DFT-r2SCAN predicts that FeCo2 in C2/m, monoclinic (remark: metallic, and in good metals electrons carry most of the heat) has a bulk-to-shear modulus ratio of 1.77, a longitudinal sound velocity of 6.41 km/s, a shear wave velocity of 3.64 km/s, a Debye sound velocity vD of 4.04 km/s, a characteristic Debye temperature Θ of 537 K and a minimal lattice thermal conductivity (k_min) of 1.5 W/mK.
DFT-r2SCAN predicts that PrH2 in Fm-3m has an unscreened plasma frequency of 4.25 eV, a root-mean-square Fermi velocity of 6.17 ×10⁵ m/s and an electrical resistivity times electron MFP of 17.0 ×10⁻¹⁶ Ω m².
DFT-HSE06 gives SbO2F in Cc, monoclinic a calculated smallest direct gap of 3.26 eV, a bandgap calculated with spin–orbit coupling (SOC) of 3.24 eV and a calculated smallest direct gap including spin–orbit coupling (SOC) of 3.27 eV.
DFT-r2SCAN gives Sr2MgPd4P3 in P-4m2, tetragonal a DOS at the Fermi level of 0.48 per eV per atom.
r²SCAN+U predicts that Cr2Ti3V(PO4)6 in P1, triclinic has a ΔE to next VB (same spin) of 0.87 eV and a splitting between the highest spin-up and highest spin-down valence states of 0.11 eV.
DFT-r2SCAN gives NaTlRuF6 in P312, trigonal a magnetization of 0.14 T.
r²SCAN+rVV10 gives Ba2IrSnN in P4/mmm a number of electrons in occupied 5p states per Ba atom of 6.0, a normalized first moment of the occupied Ba 5p projected density of states about EF of -13.44 eV, a number of electrons in occupied 5d states per Ir atom of 7.6, a normalized first moment of the occupied Ir 5d projected density of states about EF of -2.46 eV, a number of electrons in occupied 5s states per Sn atom of 1.8 and a normalized first moment of the occupied Sn 5s projected density of states about EF of -6.70 eV.
DFT-r2SCAN predicts that Cu6CoGeS8 in F-43m, cubic has a number of electrons in occupied 4p states per Ge atom of 2.2, a number of electrons in occupied 3p states per S atom of 4.8 and a normalized first moment of the occupied S 3p projected density of states about EF of -3.90 eV.
DFT-r2SCAN predicts that Mn2Ge in I4/mmm, tetragonal has an ε2 at 0.5 eV excluding the intraband (Drude) term of 46, an ε2 at 0.75 eV excluding the intraband (Drude) term of 45, an ε2 at 1 eV excluding the intraband (Drude) term of 39, an ε2 at 1.25 eV excluding the intraband (Drude) term of 31, an ε2 at 1.5 eV excluding the intraband (Drude) term of 28 and an ε2 at 2 eV excluding the intraband (Drude) term of 22.
DFT-r2SCAN gives YNbON2 in P1, triclinic a calculated smallest direct gap of 1.93 eV.
r²SCAN+rVV10 predicts that C21H15NO3 in P-1, triclinic has a number of electrons in occupied 2p states per N atom of 3.6 and a normalized first moment of the occupied N 2p projected density of states about the VBM of -3.54 eV.
r²SCAN+U predicts that FeGaTeO6 in P-31c, trigonal has an elastic constant C11 of 353 GPa, an elastic constant C12 of 158 GPa, an elastic constant C13 of 116 GPa, an elastic constant C33 of 249 GPa, an elastic constant C44 of 102 GPa and an elastic constant C15 of -3.2 GPa.
DFT-r2SCAN gives Sc3Mg3IrGe2 in P-62m, hexagonal a reflectivity at 450 nm of 52 %, a reflectivity at 550 nm of 43 %, a reflectivity at 633 nm of 43 % and a reflectivity at 650 nm of 47 %.
DFT-r2SCAN gives Sr2Pd6CuGe in C2/m, monoclinic a mean Sr Bader volume of 19.0 Å3, a mean Pd Bader volume of 22.1 Å3, a mean Cu Bader volume of 15.9 Å3 and a mean Ge Bader volume of 16.4 Å3.
r²SCAN shifted to the HSE06 gap predicts that BiCd2O2(AsO4) in Cmc21 has a refractive index in the long-wavelength limit of 2.01, an electronic part of the relative permittivity (εel) of 4.03, a 589 nm refractive index of 2.06, a static electronic birefringence of 0.078, a birefringence Δn at 589 nm of 0.086 and a V-number of 28.
r²SCAN+rVV10 predicts that Na2PbPuSe4 in P2/m, monoclinic has a mean atoms-in-molecules (AIM) charge on Na of 0.86 e, a mean atoms-in-molecules (AIM) charge on Pb of 0.95 e, a mean atoms-in-molecules (AIM) charge on Pu of 1.82 e and a mean atoms-in-molecules (AIM) charge on Se of -1.12 e.